{"compound": "Ru", "space_group": "P63/mmc", "system": "free-standing 0.64 nm thick (0001) film, 3 atomic layers, with 7.9 O atoms/nm² adsorbed in an ordered layer on the top face, 300 K, current along [1-100]", "method": "PBEsol on rescaled r2SCAN geometries", "remark": "not checked against measurements", "ballistic conductance per width (Fermi level shifted by -0.2 eV) [G₀/nm]": 11.3, "ballistic conductance per width (Fermi level shifted by -0.1 eV) [G₀/nm]": 11.3, "ballistic conductance per width (Fermi level shifted by +0.1 eV) [G₀/nm]": 11.4, "ballistic conductance per width (Fermi level shifted by +0.2 eV) [G₀/nm]": 10.3}
{"compound": "α-quartz O2Si", "space_group": "P3221", "system": "(F_O–F_O) defect complex, charge +1, spin 1/2, about C1 symmetry, nucleus: F with 2 Si at 1.68 to 1.86 Å, part of the defect, 4.56 Å from the atom with the most spin", "method": "HSE", "remark": "this charge is never the stable one; in a test radical the isotropic part was over 25% off the all-electron value", "principal ¹⁹F hyperfine value (smallest in size) [MHz]": 11.5, "principal ¹⁹F hyperfine value (middle in size) [MHz]": 11.9, "principal ¹⁹F hyperfine value (largest in size) [MHz]": 18.5, "core-polarization part of the isotropic ¹⁹F hyperfine coupling [MHz]": 0.01}
{"compound": "S at the Σ27 (115)[1-10] symmetric tilt grain boundary in fcc Cu", "system": "substituting on the most compressed Cu site, one solute atom per 1.00 nm²", "method": "r²SCAN", "remark": "this method missed its lab check", "segregation energy from a substitutional site in bulk Cu (negative if bound) [eV]": -0.07}
{"compound": "monoclinic O2Zr", "system": "Ru_Zr, μ_tot(q = -1) = 1 μB, μ_tot(q = -2) = 0 μB", "method": "HSE", "remark": "such barriers missed their lab check, and real ones can be far lower", "classical capture barrier from the configuration-coordinate curves (electron capture at charge -1) [eV]": 0.06, "Marcus capture barrier (electron capture at charge -1) [eV]": 0.04}
{"compound": "pair of neutral C and Zn atoms in vacuum", "system": "spin-polarized (unrestricted), lowest state found", "method": "scalar-relativistic r2SCAN", "net number of unpaired spins (0.9 Å apart)": 2, "net number of unpaired spins (1 Å apart)": 2, "net number of unpaired spins (1.1 Å apart)": 2, "net number of unpaired spins (1.2 Å apart)": 2, "net number of unpaired spins (1.3 Å apart)": 2, "net number of unpaired spins (1.4 Å apart)": 2}
{"compound": "OsSi", "space_group": "Pm-3m", "system": "N_i", "method": "RPBE + defect scattering theory", "remark": "not checked against measurements; spin-orbit coupling would change it", "residual resistivity in the dilute limit [μΩ cm per at.%]": 17.1}
{"compound": "rhombohedral InGaZnO4 (R3m) with Ca substituting for 11.1% of the Zn (1.4×10²¹ dopants per cm³)", "system": "crystalline, Ga and Zn in distinct layers, ordered neutral dopants, lattice constants fixed at pristine r2SCAN values, SOC neglected", "method": "r²SCAN", "remark": "not checked against measurements", "shift of the valence band edge on doping (aligned at the host's cores) [eV]": -0.081, "spectral weight kept by the valence band edge [%]": 89, "share of the valence band edge on Ca [%]": 0.7, "shift of the conduction band edge on doping (aligned at the host's cores) [eV]": 0.075, "spectral weight kept by the conduction band edge [%]": 97, "share of the conduction band edge on Ca [%]": 0.4}
{"compound": "Al3Sc", "space_group": "Pm-3m", "system": "F_i, at 1 bar F2, assuming no compound formation", "method": "PBEsol on rescaled r2SCAN geometries", "remark": "not checked against measurements; beyond the dilute limit, so only a formal value", "log10 of the solubility in F atoms per host atom (100 °C)": 21.6, "log10 of the solubility in F atoms per host atom (400 °C)": 10.3, "log10 of the solubility in F atoms per host atom (800 °C)": 5.3}
{"compound": "monoclinic HfO2", "system": "migration of the K interstitial, path: the lowest for long-range travel along one line, charge +1", "method": "r²SCAN", "remark": "a rival form or path lies close; not checked against measurements", "lowest principal value of the saddle's elastic dipole less the ground state's orientation average (positive if it expands the crystal) [eV]": -1.3, "middle principal value of the saddle's elastic dipole less the ground state's orientation average (positive if it expands the crystal) [eV]": 15.2, "highest principal value of the saddle's elastic dipole less the ground state's orientation average (positive if it expands the crystal) [eV]": 17.7}
{"compound": "a-Al2O3 surface at a coverage of 7.2 F nm⁻²", "system": "etch step *AlF2 + HF(g) → *AlF2-F + H (on 1 O) (HF splitting its H-F bond), Al site, starting bond distances to F/F/O/O = 1.65/1.72/1.79/1.82 Å, 1.11 nm² cell", "method": "r2SCAN+rVV10", "remark": "one patch of a glass that a learned potential made; one site of one small amorphous model; the product has a lower form; the surface is metastable, as it has a lower form; charges from the smooth valence density", "total Bader charge of the atoms that came from the gas (with the products adsorbed) [e]": -0.15}
{"compound": "amorphous Si2N2O with 1.7 NH2, 3.4 OH and 3.4 NH per nm²", "system": "reaction N-H* + PH2(tBu) → N-PH(tBu)* + H2 (PH2(tBu) = (tert-butyl)phosphine), 1.18 nm² cell", "method": "HSE06-D3(BJ)//r2SCAN+rVV10", "remark": "r2SCAN+rVV10 missed its lab check on barriers; its edge-sharing tetrahedra may be unusually reactive; one patch of a glass that a learned potential made; the slab has a lower form", "activation barrier (from the adsorbed state) [eV]": 2.41, "transition-state energy (relative to the separated reactants) [eV]": 1.78}
{"compound": "tungstenite (S2W)", "space_group": "P63/mmc", "system": "K_W", "method": "HSE", "remark": "not converged with the cell's size; a lower state may be missing", "transition level above valence band (-1/-2) [eV]": 0.80, "transition level below conduction band (-1/-2) [eV]": 0.79}